1. Sc3Ni2Ga [P4/mmm]: r2SCAN meta-GGA avg. Bader vol. (Sc) 11.2 Å3, avg. Bader vol. (Ni) 21.0 Å3, avg. Bader vol. (Ga) 24.2 Å3
2. CrPaZrO6 [P-31c, #163]: r2SCAN+U avg. Bader vol. (Cr) 8.7 Å3, avg. Bader vol. (Pa) 15.7 Å3, avg. Bader vol. (Zr) 10.2 Å3, avg. Bader vol. (O) 12.9 Å3